DFT results

r2SCAN meta-GGA gives PtSnS (space group Pca2₁) (at 300 K) an a-axis κph within one 100 nm crystallite of 6.5 W/m-K, an intragranular κ_lat along the b axis (grain size 100 nm) of 5.2 W/m-K and a single-grain lattice thermal conductivity κl (c axis, 100 nm grain) of 7.7 W/m-K.

r2SCAN meta-GGA predicts that Sr₂BN₂F (space group Pnma) has an rms deviation of boron atoms from their equilibrium positions along one axis at 0 K of 5.9 pm, an rms deviation of boron atoms from their equilibrium positions along one axis at room temperature of 9.1 pm, an rms deviation of nitrogen atoms from their equilibrium positions along one axis at 0 K of 6.5 pm, an rms deviation of nitrogen atoms from their equilibrium positions along one axis at room temperature of 11.0 pm, an rms deviation of fluorine atoms from their equilibrium positions along one axis at 0 K of 6.4 pm and an rms deviation of fluorine atoms from their equilibrium positions along one axis at room temperature of 10.7 pm.